First-principles data

At the HSE06@PBE level, trigonal In2AlAs3(11-20) (P3m1) (film 4.2 angstroms in thickness) shows an electron affinity of 3.4 eV.

According to DFT (LDA), orthorhombic Ge2Si(100) (Imma) (5.9-Å-thick slab passivated with hydrogen) has an electron affinity of 2.9 eV.

At the PBE+D3 level, vacancy-ordered double perovskite cesium hexachlorostannate(111) (film 11.9 angstroms in thickness) shows an electron affinity of 4.2 eV.

According to PBE+D3, the (100) surface of LaSbO4 (Pbcn) (8.1 Å film) has an electron affinity of 4.3 eV.

According to DFT-PBE, the (110) surface of Pb2SSe (P4/mmm) (6.0 Å film) has an electron affinity of 3.0 eV.

At the DFT (r2SCAN) level, rhombohedral thallium antimony telluride(11-20) (R-3m) (film 11.2 angstroms in thickness) shows an electron affinity of 4.3 eV.

At the PBE0@PBE level, monoclinic TeSe5(100) (C2) (film 21.0 angstroms in thickness) shows an electron affinity of 4.6 eV.

At the DFT-PBEsol level, the (010) surface of In3GaP4 (Cm) (6.1 Å film) shows an electron affinity of 4.8 eV.